Computed values

Calculations on the reaction B-N-H* + AlCl3 → B-N-AlCl2* + HCl (next cycle's ligand exchange; following N-H* + BCl3 → N-BCl2* + HCl and then N-BCl2* + NH3 → N-BCl(NH2)* + HCl and then N-BCl(NH2)* + NH3 → N-B(NH2)2* + HCl; the grafted B is bonded to one NH of the surface) on β-Si3N4(0001) with 6.0 NH2 and 6.0 NH per nm² (1.50 nm² cell) with r²SCAN+rVV10 yield a new Al-N bond length in the product of 1.79 Å.